H-transfer step from adsorbed CH2C(CH2)CH2O to the Ru(10-11) surface, CH2C(CH2)CH2O* → CH2C(CH2)CHO* + H* / RPBE//rev-vdW-DF2 (remark: the saddle is mainly another motion than the bond's breaking) / Ea from the adsorbed reactant 0.38 eV
TiN(111) capped by 1 ML O in the next-layer N positions, with one in three O bearing H, reaction O-H* + Ru(EtCp)(NC4H4) → O-Ru(EtCp)* + pyrrole (Ru(EtCp)(NC4H4) = (ethylcyclopentadienyl)(pyrrolyl)ruthenium), surface cell area 0.93 nm², p = 10 Pa / transition-state theory on r2SCAN+rVV10 (remark: this method missed its lab check on sticking probabilities; a higher saddle may lie on the way; an unconfirmed saddle) / Arrhenius activation energy referenced to the adsorbed state at 250 °C 1.61 eV / log10 of the prefactor of the reaction from the adsorbed state in s⁻¹ at 250 °C 13.6 / log10 of the surface reaction rate constant relative to the adsorbed state, k in s⁻¹, T = 250 °C -1.9 / log10 of the reaction probability at 250 °C -8.3
bare NiAl (110) substrate, Al atom (bonded to C and 2 Cl, and to Ni of the surface) of intact adsorbed AlMeCl2, surface coverage 1.08 nm⁻² / RPBE ΔSCF on r2SCAN+rVV10 geometries (remark: its lab check passed, but had no case like this) / ΔBE(Al 2p3/2) vs. the substrate peak 0.83 eV
beta-trisilicon tetranitride (P63/m, #176), carbon at the nitrogen position adjacent to boron at the silicon position, charge +1, spin 1/2, on the N site with 3 Si at a mean 1.73 Å, about C1 symmetry, nucleus: Si with 4 N at 1.70 to 1.90 Å, 2.71 Å from the atom with the most spin / DD-PBE0 on HSE06 geometries / net unpaired spin inside the atomic Voronoi polyhedron 0.006 electrons
gas-phase dissociative electron attachment e⁻ + GaMe2I → GaMeI + CH3⁻ / r2SCAN-D4//ωB97X-D3(BJ) (remark: not checked against measurements) / minimum energy thermochemically required for the reaction at 0 K 3.00 eV
H_i defect in amorphous In-Ga-Zn oxide, cation ratio In:Ga:Zn = 2:1:1, N = 171 atoms, sample 2, EF − E_CBM = 0, with respect to ½H2 / HSE06 (relaxed in HSE06) (remark: a learned potential made the glass; not checked against measurements) / formation energy at the most stable site in charge state +1 -1.03 eV / formation energy at the energetically preferred site for net charge -1, taking only the hydride form for the -1 state 0.67 eV / defect formation energy at the lowest-energy site (q = -1, OH beside two trapped electrons) -0.26 eV
*CCN → *C2 + *N on TaSi2(10-12) (Si-terminated) / optB88-vdW//rev-vdW-DF2 (remark: not checked against measurements; the surface itself rearranges) / reaction energy with each species adsorbed separately -0.38 eV
bimolecular gas-phase exchange SiH3N(CH3)2 + AlI3 → SiH2IN(CH3)2 + AlHI2 / r2SCAN-D4//ωB97X-D3(BJ) (remark: not checked against measurements) / ΔrH(298 K) 38.1 kJ/mol
interstitial H in a-InGaZnO4 at a reduced density of 5.53 g/cm³, mean over samples, Fermi level at the conduction band minimum, against ½H2 / HISS (remark: a learned potential made the glass; the activation energy is too high, to judge by measurements) / E_form,min + E_mig (long-range), charge +1 0.77 eV
crystalline InGaZnO4 (R3m) at a substitutional Al doping level of 3.1×10²¹/cm³ (Ga-site fraction 25%), non-SOC calculation, crystal with distinct Ga and Zn layers, ordered array of charge-neutral dopants, undoped lattice constants from r2SCAN / r2SCAN (remark: not checked against measurements) / conduction band velocity renormalization v/v_undoped at the nominal Fermi level for one electron per dopant (corrected for Brillouin-zone folding) 0.98 / Bloch character of the unfolded conduction band at the filling level for one electron per dopant atom 98 % / site-projected CB weight on Al (at the filling level for 1 electron/dopant) 1.3 % / percentage contribution of the replaced atom to the undoped conduction band, at the level it would fill to if each dopant gave one electron 4.3 %
o-hafnium dioxide (Pca21, #29), interstitial chromium atom / DD-RSH-CAM (remark: a lower state may be missing; this method missed its lab check on levels) / ZPL position for hole capture by a center of charge +2 4.57 eV / reorganization energy for hole capture by the q = +2 defect 2.55 eV / average phonon energy for hole capture in charge state +2 51 meV / classical energy barrier for hole capture by multiphonon emission at charge +2 0.40 eV / peak emission energy Eem for hole capture at charge +2 (if radiative) 2.02 eV / full width at half maximum of the emission band at 300 K for hole capture at charge +2 0.98 eV
net process consuming one Rh(CH2CHCH2)3(g) and 15/2 HCHO(g) and producing 9/2 C2H4(g), 15/2 CO(g) and 6 H2(g) per atom of solid Rh deposited / RPBE//rev-vdW-DF2 (remark: this method missed its lab check, putting depositions too far uphill) / electronic energy change of the reaction, ΔE 2.04 eV / free energy change of the reaction at 200 °C, 1 bar of each gas -5.45 eV / free energy change of the reaction at 300 °C, 1 bar of each gas -6.75 eV / free energy change of the reaction at 400 °C, 1 bar of each gas -8.06 eV
reaction Al(hfac)(CH3)2* → Al(hfac)(CH3)* + CH3* on Cu(111), hfac: hexafluoroacetylacetonate / optB88-vdW//rev-vdW-DF2 (remark: this method puts whole depositions too far uphill) / reaction energy with each species adsorbed separately -0.02 eV
gas-phase dissociative electron attachment e⁻ + SiH2(OtBu) → SiH(OtBu) + H⁻ / PBE0-D3(BJ)//ωB97X-D3(BJ) (remark: not checked against measurements) / minimum energy thermochemically required for the reaction at 0 K 1.83 eV
attack of OH⁻ on Si(OH)3-OGa(OH)2(H2O) (a cluster representing gallium silicate) that breaks the Si–O bond in water, extra explicit waters: 3, etchant: 1 M, mechanism: associative, path: alternative to the lowest found / ωB97M-V/C-PCM//B3LYP-D4 (remark: this method missed its lab check; the metal has fewer neighbors than in many solids, so may react far more easily than its film; the metal may hold too few waters; forms with a further bridge, which can be much lower, were left out) / ΔG‡ at 25 °C (maximum rise in G from the reactants or any prior minimum) 116.2 kJ/mol
Hf3Si2 (P4/mbm, #127) / r2SCAN+rVV10//rev-vdW-DF2 (remark: not checked against measurements) / formation free energy at 200 °C including harmonic vibrational contributions -0.849 eV per atom / formation free energy at 300 °C including harmonic vibrational contributions -0.845 eV per atom / formation free energy at 400 °C including harmonic vibrational contributions -0.841 eV per atom